{"compound": "GaAl3N4", "space_group": "Pm", "system": "neutral Al vacancy, site 1b at 0.5 0.5 0.83, Al-rich", "method": "r2SCAN", "ΔEf [eV]": 9.49}
{"compound": "TiAg₃Zn₁₂", "space_group": "#123", "system": "neutral Zn-site vacancy, Wyckoff site 2h, x = 0.5, y = 0.5, z = 0.25, zinc-rich growth", "method": "r2SCAN", "ΔEf [eV]": 0.13}
{"compound": "Sr₃GaN₃", "space_group": "#176", "system": "neutral N-site vacancy, under nitrogen-rich conditions", "method": "r2SCAN", "ΔEf [eV]": 1.30}
{"compound": "K₆CuSi₂O₈", "space_group": "#2", "system": "neutral K-site vacancy, Wyckoff position 2i (0.35, 0.67, 0.33), K-rich limit", "method": "r2SCAN", "ΔEf [eV]": 2.91}
{"compound": "Hf₂Ti₂C₃", "space_group": "#12", "system": "neutral C-site vacancy, Wyckoff position 2a at (0, 0, 0), C-rich limit", "method": "r2SCAN", "ΔEf [eV]": 2.30}
{"compound": "ScFe₄P₂", "space_group": "#136", "system": "neutral Fe-site vacancy, under iron-rich conditions", "method": "r2SCAN", "ΔEf [eV]": 1.13}
{"compound": "CuPt-ordered GaAs₀.₅P₀.₅", "space_group": "#160", "system": "neutral As-site vacancy, under arsenic-rich conditions", "method": "r2SCAN", "ΔEf [eV]": 3.73}
{"compound": "Mg₃TeSe₂", "space_group": "#9", "system": "neutral Se-site vacancy, Wyckoff position 4a at (0.39, 0.42, 0.13), Se-rich limit", "method": "r2SCAN+rVV10", "ΔEf [eV]": 4.51}